Calculated properties

compound	space group	functional	interband ε2 (0.5 eV)	interband ε2 (0.75 eV)	interband ε2 (1 eV)	interband ε2 (1.25 eV)	interband ε2 (1.5 eV)	interband ε2 (2 eV)
Ba-La-Au compound BaLa4Au5	P4/mmm, tetragonal	r²SCAN	52	31	20	14	13	15